Computed values

Q: What does r²SCAN give for tetragonal TmCoIn5 (P4/mmm)?
A: The unscreened Drude plasma frequency ħω_p is 4.43 eV, the lowest principal unscreened plasma frequency is 3.57 eV, the lowest-energy plasmon is 12.62 eV, the solar-weighted absorptance of an optically thick sample is 39 %, the visible transmittance T_vis at a film thickness of 10 nm is 11 % and the width of the hyperbolic frequency range is 0.00 eV.

Task: estimate the r²SCAN result for trigonal HgSnTeO6 (P-31c).
Answer: energy above the ground-state hull 11 meV per atom, cohesive energy (E_coh) 3.72 eV/atom, volumetric mass density 7.51 g/cm^3 and ΔHf (incl. SOC) -1.146 eV/atom

Task: estimate the r²SCAN result for hexagonal BaMn2Ga9 (P6/mmm).
Answer: L* (CIELAB colour) 80, CIELAB a* -1, CIE b* 0.00 and CIELAB chroma C* 1

Task: estimate the r²SCAN result for rhombohedral BaPd4CuSb2 (R-3m).
Answer: average Bader volume of Ba 28.1 Å^3, average Bader volume of Pd 20.1 Å^3, average Bader volume of Cu 11.3 Å^3 and average Bader volume of Sb 23.0 Å^3

Q: What does r²SCAN give for tetragonal MgFeSn4 (I4/mcm)?
A: The dNN(Fe–Sn) is 2.85 Å and the dNN(Mg–Fe) is 2.89 Å.

Q: What does r²SCAN + spin-orbit coupling give for monoclinic Cs2Sn2SeS2 (C2/m)?
A: The SOC-induced valence-band spin splitting is 0.00 meV, the spin-splitting coefficient αVB is 0.00 eV Å, the spin-orbit-induced spin splitting in the conduction band is 0.00 meV and the spin-splitting coefficient αCB is 0.00 eV Å.

Q: What does r²SCAN+rVV10 give for monoclinic MnTi4Te8 (C2/m)?
A: The E_f is -0.81 eV/atom.

Q: What does r²SCAN + spin-orbit coupling give for rhombohedral Mg3SnBr8 (R-3m)?
A: The SOC-induced valence-band spin splitting is 0.00 meV, the spin-splitting coefficient αVB is 0.00 eV Å, the spin-orbit-induced spin splitting in the conduction band is 0.00 meV and the spin-splitting coefficient αCB is 0.00 eV Å.

Task: estimate the r²SCAN result for tetragonal Nb4VNi4P4 (I4/m).
Answer: principal component of the electric field gradient at the phosphorus site 1.94 ×10²¹ V/m² and EFG asymmetry parameter η at the P site 0.45

Task: estimate the r²SCAN result for L12 ZrPt3 (Pm-3m).
Answer: plasma energy 2.37 eV, RMS Fermi velocity 5.46 ×10⁵ m/s and resistivity–mean free path product (ρλ) 61.8 ×10⁻¹⁶ Ω m²

Task: estimate the r²SCAN result for monoclinic YAg(CO3)2 (C2/c).
Answer: electron DOS mass mde 0.85 m₀, effective DOS Nc (T = 300 K) 2e+19 cm⁻³, spacing of the two lowest CBs 1.48 eV, hole mass 19 m₀, valence-band density-of-states effective mass 19 m₀ and 300 K effective density of valence-band states NV 2.1e+21 cm⁻³

Q: What does r²SCAN+rVV10 give for SeBr2Cl3F6 (C2/m)?
A: The average Bader volume of Se is 5.1 Å^3, the average Bader volume of Br is 31.9 Å^3, the average Bader volume of Cl is 30.8 Å^3 and the average Bader volume of F is 15.1 Å^3.

Task: estimate the r²SCAN result for hexagonal LaPdAuSn (P-6m2).
Answer: DOS at the Fermi level 0.51 per eV per atom

Task: estimate the r²SCAN shifted to the HSE06 gap result for monoclinic Cs5TlF6 (C2/m).
Answer: refractive index extrapolated to infinite wavelength 1.60, electronic contribution to the dielectric constant 2.55, refractive index at a wavelength of 589 nm 1.61, double refraction at long wavelengths 0.001, optical anisotropy Δn (589 nm) 0.001 and Abbe number (νd) 49

Q: What does r²SCAN give for the Mössbauer hyperfine parameters of 193Ir in cubic MnRuIrAl (F-43m)?
A: The isomer shift at Ir nuclei with respect to a metallic Ir absorber is 0.12 mm/s.

Q: What does r²SCAN+rVV10 give for C15H10F5NO (Cc)?
A: The N 2p orbital occupancy per atom is 3.7, the occupied N 2p band centre relative to the VBM is -5.55 eV, the F 2p orbital occupancy per atom is 5.2 and the occupied F 2p band centre relative to the VBM is -6.40 eV.

Q: What does r²SCAN give for Mg6AgSn (P4/mmm)?
A: The average Bader volume of Mg is 10.1 Å^3, the average Bader volume of Ag is 53.9 Å^3 and the average Bader volume of Sn is 54.2 Å^3.

Task: estimate the r²SCAN+rVV10 result for rhombohedral Sr2GeI6 (R-3m).
Answer: electron DOS mass mde 0.65 m₀, effective DOS Nc (T = 300 K) 1.3e+19 cm⁻³, spacing of the two lowest CBs 0.77 eV, hole mass 1.5 m₀, valence-band density-of-states effective mass 2.7 m₀ and 300 K effective density of valence-band states NV 1.1e+20 cm⁻³

Task: estimate the r²SCAN+U result for FeAlO3 (R-3).
Answer: hole effective mass in the ab plane 3.3 m₀ and hole eff. mass (c direction) 41 m₀

Q: What does r²SCAN give for BiCmV2O8 (I-4m2)?
A: The conduction-band effective mass is 1.50 m₀.

Task: estimate the r²SCAN+rVV10 result for orthorhombic Ba3Pt2Sb3 (Cmcm).
Answer: modulus of rigidity (G) 25.2 GPa, tensile modulus 64.8 GPa, transverse contraction ratio 0.29, volumetric mass density 7.77 g/cm^3, bulk modulus −V(∂P/∂V) 49.9 GPa and Ranganathan–Ostoja-Starzewski anisotropy index 0.36

Task: estimate the r²SCAN+rVV10 result for monoclinic CdNpO2(TeO3)2 (C2/m).
Answer: energy separation to the next valence band of the same spin 0.49 eV

Task: estimate the r²SCAN+rVV10 result for orthorhombic MgSb3 (Cmcm).
Answer: mean Bader effective charge QB of Mg 1.55 e and mean Bader effective charge QB of Sb -0.52 e

Q: What does r²SCAN give for monoclinic BaPd3Si2 (C2/m)?
A: The Ba 5d partial density of states at the Fermi level per eV per Ba atom is 0.51, the Pd 4d partial density of states at the Fermi level per eV per Pd atom is 0.26 and the Si 3p partial density of states at the Fermi level per eV per Si atom is 0.45.

Q: What does r²SCAN give for trigonal CaAgZn2Al2 (P-3m1)?
A: The average volume per atom is 19.1 Å3/atom.

Q: What does r²SCAN give for rhombohedral La3Ni8In (R3m)?
A: The average Bader volume of La is 19.1 Å^3, the average Bader volume of Ni is 14.1 Å^3 and the average Bader volume of In is 18.1 Å^3.

Q: What does r²SCAN shifted to the HSE06 gap give for orthorhombic SrYON (Pbcm)?
A: The calculated energy difference ΔE (absorption onset minus band gap) is 0.20 eV, the direct optical absorption onset E_onset at 10 μm⁻¹ is 3.41 eV, the α_direct at λ = 589 nm is 0.00 per μm and the theoretical maximum power conversion efficiency of a 0.5 μm thick solar cell from direct absorption is 12.1 %.

Q: What does r²SCAN give for YFeSi2 (P21/m)?
A: The Y 4d orbital occupancy per atom is 2.3, the occupied Y 4d band centre relative to EF is -2.78 eV, the Fe 3d orbital occupancy per atom is 7.1, the occupied Fe 3d band centre relative to EF is -1.80 eV, the Si 3p orbital occupancy per atom is 2.9 and the occupied Si 3p band centre relative to EF is -3.64 eV.

Q: What does r²SCAN+rVV10 shifted to the HSE06 gap give for C18H13Cl2NO2 (P-1)?
A: The index of refraction at 589 nm approximately perpendicular to the bc-plane is 1.64, the refractive index at 589 nm in a direction 15° from the b axis is 1.97 and the n at 589 nm along the indicatrix axis 33° from the crystallographic c axis is 2.09.

Q: What does r²SCAN give for rhombohedral ordered AuIn0.5Al0.5 (R-3m)?
A: The ρλ along the worst axis is 11.1 ×10⁻¹⁶ Ω m².

Task: estimate the r²SCAN result for tetragonal SrCuGa3 (I4mm).
Answer: DOS at the Fermi level 0.33 per eV per atom

Q: What does r²SCAN+rVV10 give for monoclinic NaTlGeCl4 (P2_1/m)?
A: The principal component of the electric field gradient at the sodium site is -0.84 ×10²¹ V/m², the EFG asymmetry parameter η at the Na site is 0.30, the unsigned quadrupole coupling constant (QCC) of Na is 2.10 MHz, the position of the highest-frequency peak in the sodium NQR spectrum is 1.07 MHz, the principal component of the electric field gradient at the thallium site is -22.0 ×10²¹ V/m² and the EFG asymmetry parameter η at the Tl site is 0.30.